amorphous InGaZnO4 surface carrying 6.9 × 10¹⁴ OH/cm², band of the Ga-O stretch of O bonded to Ga and Si (mixed with the symmetric Si-C stretch of CH3 bonded to Si; Si-O stretch of O bonded to Ga and Si; one mode per cell) at the reacting site before the step O-H* + O-SiMe2(NMe2)* → (O)2SiMe2* + HNMe2 (earlier: SiMe2(NMe2)2 binds at O-H and loses NMe2 as HNMe2), computational cell 1.2 nm² in area by rev-vdW-DF2 (remark: one small patch, and a learned potential made the glass) -> mean bond distance of the stretching bonds 1.813 angstrom
α-cristobalite SiO2(101) with 4.9 single silanols per nm², band of the Si-O stretch of OH bonded to Ir and Si (one mode per cell) at the reacting site after the step O-H* + Ir(EtCp)(cod) → O-Ir(cod)* + EtCpH (cod = 1,5-cyclooctadiene), 1.6 nm² cell by PBEsol (remark: another conformer than in r2SCAN+rVV10; the product may have lower forms) -> mean bond distance of the stretching bonds 1.676 angstrom
surface-hydroxylated α-Al2O3(0001) with bridge-bonded OH at an areal density of 15.3 nm⁻², band of the Mo-F stretch of F bonded to Mo (the higher in wavenumber of 2 such; one mode per cell) at the reacting site after the step O-H* + MoF6 → O-MoF5* + HF, computational cell 1.4 nm² in area by PBEsol (remark: the product may have lower forms) -> mean bond distance of the stretching bonds 1.872 angstrom
otherwise hydrogen-covered silicon (110) face, band of the symmetric Ge-H stretch of GeH3 bonded to Ge (one mode per cell) at the reacting site after the step Ge2H6(g) → Ge2H5* + H* (at two bonded surface atoms (bare Si and bare Si)), computational cell 1.3 nm² in area by rev-vdW-DF2 (remark: the product may have lower forms) -> mean bond distance of the stretching bonds 1.541 angstrom
β-Si3N4(0001) with 6.0 NH2/nm² and 6.0 NH/nm², band of the symmetric N-H stretch of NH2 bonded to Hf (the lower in wavenumber of 2 such; one mode per cell) at the reacting site after the step N-H* + N-Hf(NH2)3* → (N)2Hf(NH2)2* + NH3 (earlier: HfCl4 binds at N-H and loses Cl as HCl, then NH3 replaces the grafted group's Cl with NH2, releasing HCl (three times)), computational cell 1.5 nm² in area by PBEsol (remark: the product may have lower forms) -> mean bond distance of the stretching bonds 1.025 angstrom
Ru(0001) (clean), band of the antisymmetric N-H stretch of NH2 bonded to two Ru (2 modes per cell) at the reacting site after the step N2H4 → NH2* + NH2* (N2H4 dissociates at its N-N bond), computational cell 1.0 nm² in area by rev-vdW-DF2 (remark: the product may have lower forms) -> mean bond distance of the stretching bonds 1.027 angstrom
bare W(110), band of the C-O stretch of O bonded to C and W (mixed with the umbrella of CH3 bonded to C; the lower in wavenumber of 2 such; 2 modes per cell) at the reacting site after the step Ru(dmbd)(CO)3 → Ru(dmbd)(CO)2* + CO* (dmbd = 2,3-dimethylbutadiene), 1.1 nm² cell by rev-vdW-DF2 (remark: the product may have lower forms) -> mean bond distance of the stretching bonds 1.271 angstrom
bare Mo(110), band of the C-H stretch of CH3 bonded to three Mo (one mode per cell) at the reacting site after the step GaMe3 → GaMe2* + Me*, 1.1 nm² cell by PBEsol (remark: the product may have lower forms) -> mean bond distance of the stretching bonds 1.134 angstrom
hydroxylated (-111) surface of monoclinic HfO2 with 2.3 terminal OH/nm² and 2.3 bridging OH/nm², band of the C-C stretch of CH bonded to two C and Hf (the lower in wavenumber of 2 such; 2 modes per cell) at the reacting site after the step O-H* + HfCp2Cl2 → O-Hf(C5H5)2Cl* + HCl, computational cell 1.3 nm² in area by rev-vdW-DF2 (remark: the product may have lower forms) -> mean bond distance of the stretching bonds 1.421 angstrom